Simulation summary

compound & space group & case & theory & remark & surface energy [J/m²] \\
\hline
ZrTiC & C2/m & (110) slab, 12.2 Å thick & r2SCAN & - & 2.64 \\
AuCu$_{3}$In & Imma & (001) slab, 19.1 Å thick & HSE06 & doubtful: it includes the strain energy of another functional's geometry & 1.10 \\
Au2GaSn2 & Cmc21 & (010) surface, 13.0 Å film & PET-OMat-S (machine-learned potential) & - & 0.41 \\
L12 TaCo$_{3}$ & Pm-3m & (311) slab, 5.4 Å thick & PET-OMat-S (machine-learned potential) & - & 2.90 \\
Co2Ni3Al2 & C2/m & (100) surface, 11.2 Å film & r2SCAN & doubtful: it includes the strain energy of another functional's geometry & 2.32 \\
BaSr$_{3}$Zn$_{2}$ & C2/m & (110) slab, 12.8 Å thick & PET-OMat-S (machine-learned potential) & - & 0.39 \\
Hf$_{3}$ZrBi$_{2}$As$_{2}$ & P3m1 & (11-20) slab, 5.9 Å thick & PET-OMat-S (machine-learned potential) & - & 1.20 \\
IrB & Pnma & (010) slab, 7.7 Å thick & PET-MAD-S 1.6 (machine-learned potential) & - & 2.47 \\
MoFeRhNi & I-4m2 & (100) slab, 3.6 Å thick & r2SCAN & doubtful: it includes the strain energy of another functional's geometry & 2.67 \\
LaMn$_{2}$SiN & Cmcm & (100) slab, 3.8 Å thick & HSE06 & not the ground state; doubtful: it includes the strain energy of another functional's geometry & 1.40 \\
LaZrPd$_{2}$ & P4/mmm & (110) slab, 9.5 Å thick & PET-OMat-S (machine-learned potential) & - & 0.79 \\
MoSi2 & Pnma & (001) surface, 16.7 Å film & WC & doubtful: it includes the strain energy of another functional's geometry & 2.85 \\
BaSrMg$_{2}$Bi$_{4}$ & I4mm & (100) slab, 11.6 Å thick & MACE-MPA-0 (machine-learned potential) & - & 0.51 \\
Ta$_{2}$VFe & P4/mmm & (110) slab, 8.7 Å thick & PBEsol & - & 2.88 \\
Au$_{2}$GaSb & I-42d & (110) slab, 11.2 Å thick & optB86b-vdW & doubtful: it includes the strain energy of another functional's geometry & 0.58 \\
LiAg$_{3}$Cl$_{4}$ & I-42m & (100) slab, 14.5 Å thick & r2SCAN & - & 0.31 \\